DFT results

Vac_{O}⁰ in triclinic V2CuO5 (P1) was studied in DFT (r2SCAN), where its energy of a vacancy of the most electronegative element equals 3.40 eV and its change of the net moment by a vacancy equals 2 μB. V_{C}⁰ in rhombohedral TaZrC2 (R-3m) was studied in DFT (r2SCAN), where its energy of a vacancy of the most electronegative element equals 1.03 eV and its change of the net moment by a vacancy equals 0.00 μB. A neutral C vacancy in Sc6Ti20WC26 (Fm-3m) was studied in DFT (r2SCAN), where its energy of a vacancy of the most electronegative element equals 0.60 eV and its change of the net moment by a vacancy equals -0.01 μB. A neutral O vacancy in CoVO4 (Cmcm) was studied in r2SCAN+U, where its energy of a vacancy of the most electronegative element equals 3.47 eV and its change of the net moment by a vacancy equals 2 μB. V_{N}⁰ in orthorhombic IrNa2N (Immm) was studied in DFT (r2SCAN), where its energy of a vacancy of the most electronegative element equals 3.71 eV and its change of the net moment by a vacancy equals 0.81 μB. Within DFT (r2SCAN), a neutral N vacancy in Ba3Y2Zr2Si16N28 (P3m1) is found to have an energy of a vacancy of the most electronegative element of 4.11 eV and a change of the net moment by a vacancy of 1 μB. Within DFT (r2SCAN), V_{O}⁰ in monoclinic Ni3Mg2O6 (C2/m) is found to have an energy of a vacancy of the most electronegative element of 2.94 eV and a change of the net moment by a vacancy of 0.00 μB. A neutral O vacancy in Ba2Zr7O16 (R-3) was studied in DFT (r2SCAN), where its energy of a vacancy of the most electronegative element equals 6.26 eV and its change of the net moment by a vacancy equals 0.00 μB. Within DFT (r2SCAN), V_{C}⁰ in monoclinic WTiHf2C4 (P2/m) is found to have an energy of a vacancy of the most electronegative element of 0.39 eV and a change of the net moment by a vacancy of 0.00 μB. V_{O}⁰ in triclinic Rb4GeO5 (P-1) was studied in hybrid DFT (HSE06), where its energy of a vacancy of the most electronegative element equals 0.01 eV and its change of the net moment by a vacancy equals 0.00 μB. Within DFT (r2SCAN), a neutral C vacancy in ZrVC2 (R-3m) is found to have an energy of a vacancy of the most electronegative element of -0.16 eV and a change of the net moment by a vacancy of 0.00 μB.